* LaPtSn intermetallic (P31m), $\mathrm{V_{Pt}}$[0] (next to 3 La and 6 Sn), 27 atoms/cell: HSE06 hybrid DFT density of states within about 0.4 eV of the Fermi level 0.338 states/eV per atom
* gamma-Nb4N3 (I4/mmm), Li substituting for Nb (5-fold site), 1 in 20: r2SCAN meta-GGA density of states within about 0.4 eV of the Fermi level 0.396 states/eV per atom